DFT results

compound, case, method, remark, E_seg vs. substitutional solute in bulk NiAl (E_seg < 0: segregation favored) [eV]
Zr substituting for Al at the Σ5 (310)[001] symmetric tilt grain boundary in NiAl with the CsCl structure, "solute swapped for an Al atom 1.9 Å from the plane of the boundary, one per 0.78 nm² of boundary area", r2SCAN meta-GGA, not checked against measurements, -0.99